DFT results

atomic chlorine adsorbed on iridium (111) | rev-vdW-DF2 | shortest bond from adsorbate Cl to surface Ir 2.49 Å